Relaxed structures from a DFT study of the aqueous cleavage of the Si-O bond of SiF3-OAs(OH)2 (a cluster model of arsenic-doped oxide) by HF2⁻; 3 further explicit waters

They can include metastable forms and fragments. Learned potentials proposed many of the starting structures.

An intermediate (1 As, 5 F, 9 H, 6 O and 1 Si atoms, charge -1, singlet), relaxed in B3LYP-D4 in a continuum of water:
22
pbc="F F F"
O 0.294 -0.922 2.325
As 1.732 -0.275 1.494
O 2.17 -1.662 0.452
O 0.79 0.655 0.109
Si -0.103 2.236 0.231
F 1.295 3.13 -0.017
F -0.397 2.116 -1.417
F 0.172 2.164 1.894
F -1.069 3.596 0.393
F -1.675 -1.22 0.662
O -0.075 -2.54 -0.879
O -1.683 1.227 0.49
O 0.951 -0.443 -2.243
H -0.468 -1.122 1.706
H 1.386 -2.08 0.008
H 0.309 0.01 -2.812
H -0.356 -3.454 -1.033
H -0.778 -2.105 -0.32
H -1.661 0.187 0.543
H -2.238 1.543 1.219
H 0.522 -1.293 -1.984
H 0.883 0.251 -0.821

An intermediate (1 As, 5 F, 9 H, 6 O and 1 Si atoms, charge -1, singlet), relaxed in B3LYP-D4 in a continuum of water:
22
pbc="F F F"
O -0.047 1.812 -0.667
As 1.166 1.424 -2.008
O 2.503 2.482 -1.42
O 1.821 -0.067 -1.242
Si 1.19 -1.609 -1.271
F 0.012 -1.168 -2.45
F 2.325 -2.114 -0.124
F 1.816 -2.677 -2.349
F 0.845 1.27 1.768
F -2.315 0.977 -0.746
O -0.285 -0.775 2.112
O -0.036 -2.094 -0.227
O -2.85 -0.091 1.736
H 0.326 1.647 0.242
H 2.776 2.253 -0.513
H -2.75 0.338 0.859
H 0.338 0.317 1.94
H -0.131 -1.327 1.298
H -0.923 -1.977 -0.598
H -1.353 1.313 -0.734
H -1.255 -0.541 2.066
H -3.171 0.609 2.326

An intermediate (1 As, 5 F, 9 H, 6 O and 1 Si atoms, charge -1, singlet), relaxed in B3LYP-D4 in a continuum of water:
22
pbc="F F F"
O -0.373 -2.99 -1.398
As -1.218 -1.878 -0.264
O -0.318 -2.223 1.256
O -0.203 -0.381 -0.757
Si 1.661 -0.014 -0.942
F 3.301 0.266 -1.152
F 1.727 -1.394 -1.945
F 1.935 -1.006 0.412
F 1.242 0.968 -2.242
F 0.504 1.21 2.332
O 1.462 1.344 0.174
O -2.163 0.996 1.988
O -1.79 1.663 -0.621
H 0.495 -2.614 -1.668
H 0.618 -1.942 1.159
H 1.228 2.182 -0.251
H -0.802 0.441 -0.767
H 0.934 1.262 1.352
H -1.199 1.026 2.189
H -2.385 0.052 1.987
H -2.59 1.542 -1.156
H -2.067 1.49 0.316
